crystal & space group & method & average Sn-site bond length (6 nearest neighbors) [Å] \\
\hline
monoclinic In$_{2}$SnSe$_{3}$ & P2$_{1}$/m, #11 & r2SCAN+rVV10 & 3.014 \\
monoclinic Ge$_{2}$ZrSnO$_{6}$ & Pm, #6 & HSE & 2.086 \\
monoclinic Hf$_{4}$SnSSe$_{9}$ & Cm, #8 & HSE06+D3 & 2.655 \\
monoclinic In$_{2}$MnSn$_{2}$S$_{6}$ & C2/m, #12 & GGA-PBEsol & 2.800 \\
monoclinic Nb$_{2}$SnTe$_{6}$ & C2/m, #12 & r2SCAN+D3(BJ) & 2.930 \\
Sn2Zr2Se7Te & Pm & r2SCAN+D3(BJ) & 2.761 \\
monoclinic ordered Rh$_{5}$Sn$_{0.5}$Ge$_{2.5}$ & Pm, #6 & r²SCAN & 2.703 \\
monoclinic TiSn$_{3}$SSe$_{7}$ & Pm, #6 & r2SCAN+D3(BJ) & 2.688 \\